Calculated properties

ZrNbAs (I4/mmm), +1.6% biaxial strain in the (001) plane, other dimensions held; TM; DOS within ~0.2 eV of EF: 0.540 states/eV per atom; elastic strain energy: 9.860 meV per atom; half-trace of the in-plane stress tensor (compression negative): 5.567 GPa
CaAuSb (P63mc), ε_[1-100] = -2.4%, uniaxial; sX-LDA; calculated E_gap: 0.00 eV